First-principles data

| compound | symmetry | system | theory | Seebeck coefficient at 300 K and an electron concentration of 10¹⁸ cm⁻³ in the constant relaxation time approximation [μV/K] | Seebeck coefficient at 300 K and a hole concentration of 10¹⁸ cm⁻³ in the constant relaxation time approximation [μV/K] |
|---|---|---|---|---|---|
| chalcopyrite CdSiAs2 | I-42d | temperature: 300, doping: 18 | a constant relaxation time in r2SCAN | -182 | 365 |